{"compound": "wurtzite AlN", "space_group": "P63mc", "system": "Ag on Al's site, charge +1, spin 3/2, about C3v symmetry, nucleus: Ag with 4 N at 2.12 to 2.13 Å, part of the defect and with the most spin", "method": "r2SCAN on HSE06 geometries", "remark": "transition-metal guests' couplings missed their lab check; the orbital term is left out, and may be large", "anisotropic ¹⁰⁷Ag hyperfine constant b (A_∥ = a + 2b) [MHz]": 0.61}